In2O3(111) (bixbyite, hydroxylated, bridging OH: 3.4 nm⁻²), C atom (in C5HF6O2; bonded to 3 F and C; C-F 1.32 to 1.35 Å, C-C 1.55 Å) of reacted hexafluoroacetylacetone (enol) (split into C5HF6O2 (on In) and H (on O)), coverage 0.56 per nm² / PBEsol ΔSCF on r2SCAN+rVV10 geometries (remark: not checked against measurements; other products may be lower; less sure, as electrons probably drifted into a level that the hole pulls down) / core-level C 1s binding-energy shift (relative to C bonded to 3 F and C in gaseous Hhfac, 1.34, 1.34, 1.34 and 1.52 Å from its heavy neighbours): -2.42 eV
Zr(CH3)2Cp2 adsorbed on Si-terminated ZrSi2(021) (axes c < a < b) / rev-vdW-DF2 (remark: this method missed its lab check) / adsorption energy (negative if bound): -1.24 eV / formation energy (against Zr(s), CH4(g) and H2(g)): 9.65 eV
single Au adatom at a close-packed step on vicinal Ta(110) / transition-state theory on r2SCAN+rVV10 with PBEsol's prefactor (remark: this method missed its lab check on barriers; the program warned about an electronic state; the slab's magnetism may be an artefact) / rate per path of hopping on the terrace (25 °C): 44000 s⁻¹ / rate per path of hopping on the terrace (100 °C): 1.3e+06 s⁻¹ / rate per path of hopping on the terrace (250 °C): 5.9e+07 s⁻¹ / rate per path of hopping on the terrace (400 °C): 5e+08 s⁻¹
InAlP2 (P-4m2) with S replacing 6.25% of the P atoms, i.e. 1.4×10²¹ S atoms per cm³, ordered alloy, periodic array of neutral dopants, at the undoped r2SCAN lattice, no spin-orbit coupling / HSE06 on r2SCAN geometries (remark: not checked against measurements) / shift on doping of the lowest level into which the conduction band edge splits: -0.291 eV / spectral weight of the lowest level into which the conduction band edge splits: 37 % / shift on doping of the second-lowest level into which the conduction band edge splits: 0.014 eV / spectral weight of the second-lowest level into which the conduction band edge splits: 59 %
4H-silicon carbide, substitutional vanadium impurity at the silicon site adjacent to the carbon vacancy, 4H polytype, charge -2, spin 1/2, on the hexagonal site of C and the quasi-cubic site of Si, about Cs symmetry, nucleus: Si with 3 C at 1.91 to 1.92 Å and 1 V at 2.49 Å, 2.49 Å from the atom with the most spin / DD-PBE0 on HSE06 geometries (remark: the isotropic part lacks core polarization) / isotropic ²⁹Si hyperfine coupling a: 100 MHz / axial ²⁹Si hyperfine coupling b (A∥ = a + 2b): 7.48 MHz
β-phase Si3N4 (10-10) surface functionalized with NH2 at 4.5 groups/nm² and NH at 4.5 groups/nm², etch step (*N)2SiF2 + HCl(g) → (*N)SiClF2 + *NH (HCl breaking the Si-N back bond; once the site has reacted with 1 HF), 1.32 nm² cell / HSE06-D3(BJ)//r2SCAN+rVV10 with a ωB97M-V cluster correction (remark: r2SCAN+rVV10 missed its lab check on barriers; a higher saddle may lie on the way; the saddle covers only a later part of the step) / transition-state energy (relative to the separated reactants): 1.21 eV
a single Co adatom on Al(111) with Ga in a quarter of its top layer / transition-state theory on RPBE with r2SCAN+rVV10's prefactor (remark: not checked against measurements; the adatom is metastable, as it's lower once it enters or rearranges the surface; functionals disagree on its spin; the added element's arrangement is assumed; the prefactor is assumed, and may be tenfold off) / rate per path of exchange with a surface atom (25 °C): 1.1e+10 s⁻¹ / rate per path of exchange with a surface atom (100 °C): 3.6e+10 s⁻¹ / rate per path of exchange with a surface atom (250 °C): 1.4e+11 s⁻¹
a 3-layer stack of α-In2Se3-type In2S3 (fourfold side down) in AbBcA BaAcB AbBcA stacking, sites lettered from the bottom, anions in capitals / rev-vdW-DF2 (remark: not checked against measurements; rough, as the gap is nearly or fully closed) / electrostatic potential step (vacuum above minus below): -2779.1 mV / out-of-plane 2D polarization (positive upward): -24.607 pC/m
reaction Ta((CH3)3CN)(N(CH3)2)2(NH2)* → Ta((CH3)3CN)(HN(CH3)2)(N(CH3)2)(NH)* on N-terminated ε-TaN(10-11) / harmonic transition-state theory on optB88-vdW//rev-vdW-DF2 (remark: the same calculation in rev-vdW-DF2 missed its lab check on barriers; the barrier may be far too high, as the path may not begin at the reactant's lowest pose) / log10 of the forward rate constant in s⁻¹ (200 °C): 0.4 / log10 of the forward rate constant in s⁻¹ (300 °C): 2.6 / log10 of the forward rate constant in s⁻¹ (400 °C): 4.2
Ruddlesden-Popper Sr5Ti4O13 with 4 Ba for Sr in 2 formula units, lowest arrangement found, stress-free, space group Fmm2, the ideal Ruddlesden-Popper cell's axes a ≤ b / DFT-PBEsol (remark: not checked against measurements; functionals disagree on how polar it is; the cell is polar, so this may be a frozen ferroelectric's response; includes local shifts around the defects) / ionic polarization from formal charges: 9.1 μC/cm²
atomic C on CO-precovered Ir(111) (7.8 CO/nm²), 1.03 nm² cell / rev-vdW-DF2 / shortest bond from adsorbate C to surface Ir: 1.93 Å
rutile tin(IV) oxide, substitutional rhenium on the tin site, charge +2, spin 1/2, about D2h symmetry, nucleus: Sn with 6 O at 2.04 to 2.14 Å, 3.22 Å from the atom with the most spin, mean of 2 alike / DFT-HSE06 / net spin on the atom (in its Voronoi cell): 0.021 electrons / net s spin on the atom (in its PAW sphere): 0.019 electrons / net p spin on the atom (in its PAW sphere): 0.012 electrons / net d spin on the atom (in its PAW sphere): 0.004 electrons / net f spin on the atom (in its PAW sphere): 0.001 electrons